Simulation summary

ordered CdTe0.5S0.5 (space group R3m) by HSE06 + SOC => undoped electrical conductivity over relaxation time along the a axis at 300 K 1.2e-05 ×10¹⁸ per Ω m s, undoped electrical conductivity over relaxation time along the a axis at 600 K 0.010 ×10¹⁸ per Ω m s, undoped electrical conductivity over relaxation time along the a axis at 900 K 0.12 ×10¹⁸ per Ω m s, undoped conductivity σ along lattice vector c divided by scattering time τ at 300 K 7.4e-06 ×10¹⁸ per Ω m s, undoped conductivity σ along lattice vector c divided by scattering time τ at 600 K 0.0066 ×10¹⁸ per Ω m s, undoped conductivity σ along lattice vector c divided by scattering time τ at 900 K 0.082 ×10¹⁸ per Ω m s
Ag1 Ba2 O4 Sc1 (space group P4/mmm) by r2SCAN => average vibrational frequency of the silver atoms 120 cm-1, average vibrational frequency of the barium atoms 100 cm-1, average vibrational frequency of the scandium atoms 291 cm-1, average vibrational frequency of the oxygen atoms 347 cm-1
thiogallate-type cadmium thioaluminate by r2SCAN => highest longitudinal-optic (LO) polar mode frequency 501 cm-1
T′-phase praseodymium cuprate, at 600 K by r2SCAN => size of cubic forces relative to harmonic forces in per cent for classical thermal motion 23, four-phonon share of heat-carrying phonon scattering in per cent 13, wave-like tunneling share of κL in percent 12
Al2 Ge1 N4 Zn1 (space group I-42m), at 300 K by r2SCAN => size of cubic forces relative to harmonic forces in per cent for classical thermal motion 13, four-phonon share of heat-carrying phonon scattering in per cent 3, wave-like tunneling share of κL in percent 0.00
As4 Mg2 Si1 Sn1 (space group I-4) by r2SCAN+rVV10 => mean force-constant self-term for Mg 94 N/m, mean force-constant self-term for Sn 171 N/m, mean force-constant self-term for Si 207 N/m, mean force-constant self-term for As 153 N/m
K1 P1 S4 Sr1 (space group Pnma) by r2SCAN+rVV10 => specific isochoric heat capacity cv at T = 298 K 0.539 kJ/(kg K)
CaZn3(CO3)4 (space group R32) by r2SCAN => E_hull 16 meV atom⁻¹, cohesive energy per atom 5.33 eV per atom, ρ 3.86 g/cc